DFT results

According to RPBE ΔSCF on r2SCAN+rVV10 geometries, a surface N atom (bonded to H and 3 Ti, and to Si of the adsorbate; donating an H bond to I; 0.2 Å above the adsorbate-free surface's top heavy atom; one of 2 alike) beside reacted SiH2I2 (split into SiH2 (on N) and 2 × I (with no bond to the surface)) on NH/TiN(111) (1 ML, bulk-continuation N sites) (coverage 1.08 per nm²) (remark: its lab check passed, but had no case like this; an idealized termination; other products may be lower) has an EB(N 1s) (EF = 0, calibrated to one experimental line) of 397.30 eV and a N 1s binding energy shift relative to the substrate peak of 0.08 eV.
At the RPBE ΔSCF on r2SCAN+rVV10 geometries level, an N atom (bonded to 2 C and Hf, and to Cu of the surface; one of 3 alike) of intact adsorbed HfCp(NMe2)3 on uncovered (100) face of copper (coverage 0.99 per nm²) (remark: not checked against measurements) shows a core-level N 1s binding-energy shift (relative to N bonded to 2 C and Hf in gaseous HfCp(NMe2)3, a mean over 3 such atoms, after adding the adsorbate-free surface's work function) of 0.33 eV.